First-principles data

Formula & Symmetry & System & Functional & Result \\
\hline
Ga$_{2}$O$_{4}$Zn spinel & - & +0.8% uniaxial strain along [001] & vdW-DF3-opt1 & mean atomic volume 10 Å^3/atom \\
Ta2Au2C & R-3m & - & r²SCAN & formation enthalpy -0.4 eV atom⁻¹ \\
HfO$_{6}$SnSr$_{2}$ & C2/m & - & MACE-MPA-0 (machine-learned potential) & formation enthalpy -3.0 eV atom⁻¹ \\
HfMnCoSn & F-43m & on the lattice of TiMnCoSn & PET-OMat-S (machine-learned potential) & polycrystalline shear modulus in the Voigt-Reuss-Hill approximation 122.8 GPa; Young's modulus (Voigt–Reuss–Hill average) 314.1 GPa; second-order elastic constant C$_{11}$ 398.5 GPa; second-order elastic constant C$_{12}$ 156.7 GPa; second-order elastic constant C$_{44}$ 124.1 GPa; ν (Hill average) 0.279 \\
Sc$_{5}$SiTe$_{4}$ & I4/m & +3% biaxial strain in the (001) plane & PBEsol & D(E) averaged from about 0.2 eV below to about 0.2 eV above E$_{F}$ 0.615 states/eV per atom; energy difference ΔE with respect to the unstrained lattice 18.94 meV/atom; avg. in-plane stress (+ = tension) 3.882 GPa \\
AgErPb & P$\bar{6}$2m & - & WC & D(E) averaged from about 0.2 eV below to about 0.2 eV above E$_{F}$ 6.198 states/eV per atom; spin polarisation near the Fermi level -92.93 %; largest local magnetic moment (spin contribution) 2.440 Bohr magnetons \\
AuCuPd$_{2}$Sn$_{4}$ & P$\bar{3}$m1 & on the lattice of Co2AuCuSn4 & PBEsol & D(E) averaged from about 0.2 eV below to about 0.2 eV above E$_{F}$ 0.342 states/eV per atom \\
hcp Kr & - & at 1.5 GPa & rVV10 & mean atomic volume 36 Å^3/atom \\
PdCu2Cd2 & R-3m & - & LDA & mean atomic volume 15 Å^3/atom \\
AuInPdZr & F$\bar{4}$3m & +1% biaxial strain in the (111) plane & LDA & D(E) averaged from about 0.2 eV below to about 0.2 eV above E$_{F}$ 0.458 states/eV per atom; average Fermi velocity 5.706 10⁵ m/s \\
AgLaNi$_{4}$ & F$\bar{4}$3m & on the lattice of LaPt4Ag & OFR2 & magnetic moment 0.2 μB per atom \\
Hf$_{2}$N$_{4}$VZr & Pmmm & - & PET-OMat-S (machine-learned potential) & mean atomic volume 11 Å^3/atom \\
O$_{4}$Rb$_{3}$Tc & I$\bar{4}$2m & -1% uniaxial strain along [100] & HSE06 & theoretical minimum direct energy gap 2.601 eV; energy difference ΔE with respect to the unstrained lattice 0.329 meV/atom; uniaxial stress (tension positive) -0.443 GPa \\
Y2Co4Si3P & P4mm & +2% uniaxial strain along [110] & r²SCAN & mean atomic volume 14 Å^3/atom \\
Na2Se5 & C2/m & - & MGGAC & electron band mass 0.34 m_0 \\
Ti4P5 & I4/m & - & PBEsol & D(E) averaged from about 0.2 eV below to about 0.2 eV above E$_{F}$ 0.413 states/eV per atom \\
Ru2Ni & Cmcm & - & HSE06 & bulk modulus B 305 GPa \\
MgSSeZn & P2/m & at 9 GPa & r²SCAN & a-axis length 6.256 Å; unit-cell parameter b 3.607 Å; c lattice constant 6.263 Å; crystallographic density D$_{x}$ 5.005 g/cm^3; average nearest-neighbor distance 2.531 Å; d$_{min}$(Se–first shell) 2.581 Å \\
Co$_{6}$ScZr$_{5}$ & Immm & spins ferromagnetic & mBEEF & magnetic moment 0.4 μB per atom \\
Br$_{3}$RbYb & Pm$\bar{3}$m & - & MACE-MPA-0 (machine-learned potential) & mean atomic volume 37 Å^3/atom \\
MnPd$_{4}$ & P$\bar{1}$ & - & SCAN+rVV10 & theoretical bandgap energy 0.0 eV \\
CNZr$_{2}$ & C2/m & - & r²SCAN & D(E) averaged from about 0.2 eV below to about 0.2 eV above E$_{F}$ 0.238 states/eV per atom \\
Cd$_{2}$HgSe$_{4}$Zn & Pm & - & HSE06 & crystallographic density D$_{x}$ 6.069 g/cm^3; average nearest-neighbor distance 2.568 Å \\
Cd$_{3}$PbSe$_{4}$ & Pm$\bar{3}$m & on the lattice of Cd3PbS4 & r²SCAN & average nearest-neighbor distance 2.798 Å; average distance from the Se site to its 6 nearest neighbors 2.798 Å \\
As$_{2}$Se$_{3}$ & - & 2D sheet, -1.2% biaxial strain in its plane & r²SCAN & E$_{vac}$ − E$_{CBM}$ 4.3 eV \\
LuPt5As & P4/mmm & - & r²SCAN & bulk modulus B 200 GPa \\
Hg$_{2}$MgPb$_{3}$Te$_{6}$ & Cmmm & - & r²SCAN & mean atomic volume 32 Å^3/atom \\
Al$_{4}$FeIr$_{2}$ & P4/mmm & - & PBEsol+DMFT & largest lasting magnetic moment of any d shell in the paramagnetic regime 0.211 Bohr magnetons; largest instantaneous d-electron local moment 1.609 Bohr magnetons; effective mass enhancement 1.190 \\
Fe4Pt4Ni & I4/mmm & at 4 GPa & PBEsol & theoretical bandgap energy 0.0 eV \\
Ca3Sn2O7 & I4/mmm & - & r²SCAN+rVV10 & reciprocal of the direction-averaged inverse hole effective mass 1.213 m_0 \\
O$_{2}$Sn & Fd$\bar{3}$m & +1.5% shear strain between [110] and [001] & r²SCAN & average nearest-neighbor distance 2.098 Å; d$_{min}$(Sn–first shell) 2.094 Å; distance from Sn to its farthest first-shell neighbor 2.106 Å \\
BrIrTe & C2/m & - & rMS-RPBEl & reciprocal of the direction-averaged inverse hole effective mass 0.846 m_0 \\